DFT results

PBEsol ΔSCF on r²SCAN+rVV10 geometries predicts that a surface Zn atom (bonded to O and 2 F, and to 2 F of the adsorbate; 2.7 Å below the adsorbate-free surface's top heavy atom) beside reacted NF3 (split into NO (with O from the slab, with no bond to the surface) and 3 × F (on Zn)) on fluorinated wurtzite-phase ZnO(10-10) carrying 11.9 F/nm² (coverage 0.75 per nm²) (remark: its lab check passed, but had no case like this; the surface is metastable, as it has a lower form; its calibration, in a metal, may not carry over; other products may be lower) has a Zn 2p3/2 core-level binding energy (CLBE, from the surface's pre-adsorption vacuum level, aligned to one measured peak) of 1028.40 eV.